First-principles data

Crystal & Space group & Method & Direction-averaged linear CTE at room temperature from PBEsol [×10⁻⁶ K⁻¹] & Linear thermal expansivity α averaged from 300 K to 1000 K using the PBEsol functional [×10⁻⁶ K⁻¹] & Mode-averaged Grüneisen parameter at room temperature calculated with the PBEsol functional & (∂P/∂T)_V at room temperature from PBEsol [MPa/K] \\
\hline
Ti3Nb2Si3C & P63/mcm & PBEsol, quasi-harmonic to first order & 6.9 & 7.9 & 1.50 & 3.74 \\